Computed values

TaSiC2 [P3m1, no. 156] was studied in DFT (PBE), where its lattice parameter along the a axis equals 3.219 Å, its length of lattice vector c equals 22.15 Å, its density equals 7.789 g/cm^3, its mean distance to the closest neighbouring atom equals 1.973 Å, its d_min(C–first shell) equals 1.927 Å and its maximum distance from C to its first-shell neighbors equals 2.183 Å.